Simulation summary

Calculations on L12 titanium trialuminide(221) with r2SCAN yield a work function of 4.24 eV.
Calculations on TaRh6Ga5 [Cmmm] with r2SCAN yield a volume of 14.0 Å³/atom.
Calculations on vanadium dioxyfluoride [P3121, #152] with HSE06 yield a volume of 12.5 Å³/atom.
With HSE06, on the structure from r²SCAN, we obtain for Nd3GdAl4O12 [Pm] an electronic permittivity of 4.03.
Calculations on IrLaSrH6Te [P2/m, #10] with r2SCAN yield a shear modulus of 32 GPa and a Young's modulus of 80 GPa.
Calculations on HgBa2TeO6 [C2/m, #12] with r2SCAN yield a bulk modulus of 97 GPa.
With r2SCAN, we obtain for HfSc6B8N2Cl [R3m, #160] a bulk modulus of 173 GPa.
Calculations on GdCu8Mg3SbSi4Te3Se12 [Pm] with r2SCAN yield an energy of formation of -0.56 eV/atom.